MS1 predicts that Ge substituting for Al (next to 4 P) in Al6P5As (space group C222) (4.17% Ge) (remark: doubtful) has a total magnetization of the cell of 0.246 μB and a highest spin magnetic moment among all atomic sites of 0.033 μB.
r²SCAN gives GaHf5 (space group Cmmm) a cell length a of 4.348 Å, a b-axis lattice constant of 13.25 Å, a unit-cell parameter c of 4.322 Å, a D_calc of 12.84 g/cc, an average nearest-neighbor distance of 3.062 Å and a minimum atomic pair distance r_min of 3.060 Å.
LDA gives AsGaInSb (space group P4mm) a cell volume per atom of 25 Å3/atom.
revTPSS predicts that a Ta dopant on a Hf site (TaHf) in HfO4Zr (space group P-4m2) (25% Ta-doped, under +1.2% (001) epitaxial strain) (remark: doubtful: the moment doesn't fit the electron count, so bands are partly filled on this k-mesh) has a total magnetization of the cell of 0.735 μB and a highest spin magnetic moment among all atomic sites of 0.505 μB.